Formula & Symmetry & System & Theory & Density of states N(E) averaged over approximately E_F ± 0.4 eV [states/eV per atom] \\
\hline
Al₃Cu₃MoNb & Pm & [100], [010] shear strain component = +4.5% & SCAN & 0.514 \\
BaCoOS & Cmcm & NSP calculation & DFT-PBE & 0.908 \\